Calculated properties

- non-crystalline HfO2 with 6.7 surface OH groups per square nanometer, tetrakis(dimethylamido)hafnium adsorbed on a full inhibitor layer of butanethiol (bound by BuSH + OH* → C4H9S* + H2O; 3.3 per nm²), less one molecule per cell,, 1.19 nm² cell: ωB97M-V//r2SCAN+rVV10 (remark: not checked against measurements; one patch of a glass that a learned potential made) adsorption energy of the intact molecule, negative when bound -1.20 eV
- InGaZnO4:W (R3m, 11.1% substitution on the Zn site, [W] = 1.4×10²¹ cm⁻³), crystal with Ga and Zn in separate layers, periodic array of neutral dopants, at the undoped r2SCAN lattice, site symmetry m, no spin-orbit coupling: HSE06 on r2SCAN geometries (remark: not checked against measurements) total magnetic moment per dopant 2.01 μB, local magnetic moment of W 1.53 μB, magnetization on the sites adjacent to W 0.11 μB
- Si(100)-(2×1), with one F on each dimer atom, etch step (*Si)2(*SiF)Si• + CH2F2(g) → (*Si)2(*SiF)SiF + CH2F(g) (the dangling bond taking F from CH2F2), 1.18 nm² cell: HSE06-D3(BJ)//r2SCAN+rVV10 (remark: its electronic state is in doubt; its k-points omit Γ, so the gap may be too wide) computed gap between the highest occupied and lowest unoccupied levels of the thin slab at the TS, including surface states 0.31 eV
- SiMe3F adsorbed on bare anatase TiO2(101), coverage 0.86 per nm², reacted: split into SiC3H9 (on O) and F (on Ti), 1 Si-F bond opened: RPBE-D3//r2SCAN+rVV10 (remark: not checked against measurements; other products may be lower) reactive chemisorption energy, gas-phase reference (negative = exothermic) -1.03 eV
- Pb2ZrTiO6 [R3m], Ru on Ti's site, with the pure elements as reservoirs: rev-vdW-DF2 with HSE06 band edges (remark: not checked against measurements) defect formation energy E^f for a mid-gap Fermi level 7.04 eV, ground-state defect charge for EF − EV = Eg/2 0.00 e
- antipolar orthorhombic (Pbca) HfO2 with Ca on 3.12% of the cation sites and compensating vacancies on 1.56% of the O sites, clamped to the polar phase's (001) plane at +1% biaxial strain, in its own lowest orientation, one quasi-random Hf31CaO63 cell: HSE06 on r2SCAN+rVV10 geometries (remark: not checked against measurements) HOMO energy relative to the polar Pca2_1 film, anion-aligned -0.10 eV, ΔE_CBM vs polar Pca21 film (anion alignment) 0.26 eV
- charge-compensated La/Ti co-doped polar orthorhombic ZrO2 (Pca2_1) with La on 6.25% and Ti on 3.12% of cation sites and vacancies on 1.56% of O sites, stress-free, one quasi-random Zr29La2TiO63 cell, single domain, axis 1 the long one and 3 along the polarization as counted from fluorite: r2SCAN+rVV10 (remark: not checked against measurements) stiffness matrix element C44 79 GPa, stiffness matrix element C55 70 GPa, stiffness matrix element C66 103 GPa
- ALD surface step SiH4* + Br* → SiH3* + HBr* on Mo(110) with 6.2 nm⁻² of preadsorbed Br, 1.12 nm² cell: rev-vdW-DF2 (remark: not checked against measurements; an adsorbed state may be short-lived; it may split as it lands) reaction energy E_rxn, non-interacting separate adsorbates 1.43 eV